Calculations on gaseous MgCl(NEt2) (name: chloro(diethylamido)magnesium) with ωB97X-D3(BJ) yield a Mg Hirshfeld charge of 0.62 e, a Cl Hirshfeld charge of -0.38 e and a diethylamido (NEt2) Hirshfeld group charge of -0.24 e.
With ωB97X-D3(BJ), we obtain for gaseous Mg(NMe2)(OH) (name: (dimethylamido)(hydroxo)magnesium) a Mg Hirshfeld charge of 0.75 e, a partial charge of the N(CH₃)₂ ligand by Hirshfeld partitioning of -0.36 e and a Hirshfeld charge on the OH ligand of -0.39 e.
Calculations on gaseous MgH(NH2)⁺ (doublet, cation of: amidohydridomagnesium) with ωB97X-D3(BJ) yield a Mg Hirshfeld charge of 0.83 e, a net Hirshfeld charge on the single-atom hydrogen ligand of the central magnesium of -0.17 e, a total Hirshfeld charge of the coordinated NH2 group of 0.34 e, a spin population (Hirshfeld) of the magnesium atom of 0.04, a Hirshfeld spin on the terminal H bound directly to the central Mg of 0.00 and a Hirshfeld ρ_spin(NH2) of 0.97.
Calculations on gaseous Mg(SiH3)Cl⁻ (doublet, anion of: chloro(silyl)magnesium) with ωB97X-D3(BJ) yield a Mg Hirshfeld charge of -0.01 e, a total charge of the silyl moiety in the Hirshfeld scheme of -0.49 e, a Cl Hirshfeld charge of -0.50 e, a spin population (Hirshfeld) of the magnesium atom of 0.80, a Hirshfeld spin population of the silyl group of 0.15 and a spin population (Hirshfeld) of the chlorine atom of 0.05.
Calculations on gaseous MgI2 (name: magnesium diiodide) with ωB97X-D3(BJ) yield a Mg Hirshfeld charge of 0.56 e and a per-atom I Hirshfeld charge of -0.28 e.
Calculations on gaseous Mg(NH2)2⁺ (doublet, cation of: diamidomagnesium) with ωB97X-D3(BJ) yield a Mg Hirshfeld charge of 0.91 e, a lowest net charge (Hirshfeld) on an individual amido ligand of -0.25 e, a highest net Hirshfeld charge of any amide (NH2) ligand of 0.34 e, a spin population (Hirshfeld) of the magnesium atom of 0.03, a lowest Hirshfeld spin population of any NH2 ligand of 0.02 and a highest Hirshfeld spin population of any NH2 group of 0.95.
Calculations on gaseous Mg(OH)(OtBu)⁻ (doublet, anion of: (tert-butoxo)(hydroxo)magnesium) with ωB97X-D3(BJ) yield a Mg Hirshfeld charge of 0.04 e, a Hirshfeld charge on the OH ligand of -0.47 e, a Hirshfeld charge on the tert-butoxide ligand of -0.57 e, a spin population (Hirshfeld) of the magnesium atom of 0.90, a Hirshfeld spin population on the hydroxo ligand of 0.06 and a sum of Hirshfeld atomic spin populations over the tert-butoxido ligand of 0.04.
With ωB97X-D3(BJ), we obtain for gaseous Mg(NMe2)2⁻ (doublet, anion of: bis(dimethylamido)magnesium) a Mg Hirshfeld charge of 0.10 e, a Hirshfeld partial charge on each N(CH3)2 ligand of -0.55 e, a spin population (Hirshfeld) of the magnesium atom of 0.82 and a Hirshfeld spin population summed over the atoms of each NMe2 ligand of 0.09.